First-principles data

Within DFT (LDA), AlAs4Ga2In (C2) (remark: doubtful: it includes the strain energy of another functional's geometry) is found to have an energy of mixing from In3AlAs4 and Ga3AlAs4 in the I-42m structure of 5.794 meV/atom.

Within DFT (LDA), Al2As8Ga5In (C2) (remark: doubtful: it includes the strain energy of another functional's geometry) is found to have an energy of mixing from In3AlAs4 and Ga3AlAs4 in the I-42m structure of 6.399 meV/atom.